Calculated properties

When the reactant complex of the gas-phase protolysis Cu(P(CH3)3)(acac) + HCl → Cu(P(CH3)3)Cl + Hacac (singlet; Hacac: acetylacetone (enol), acac: acetylacetonate) is calculated with r2SCAN-D4//ωB97X-D3(BJ) (remark: not checked against measurements), the enthalpy relative to the separated reactants at 298 K is -62.3 kJ/mol.